At the transition-state theory with Eckart tunneling on r²SCAN-D4//ωB97X-D3(BJ) level, the ligand-exchange pathway from SiH2I2 + SnCl4 to SiHClI2 + SnHCl3 in the gas phase (remark: not checked against measurements) shows a log10(k∞/cm³ molecule⁻¹ s⁻¹) at 100 °C of -30.7, a log10(k∞/cm³ molecule⁻¹ s⁻¹) at 200 °C of -27.5, a log10(k∞/cm³ molecule⁻¹ s⁻¹) at 300 °C of -25.5 and a log10(k∞/cm³ molecule⁻¹ s⁻¹) at 400 °C of -24.0.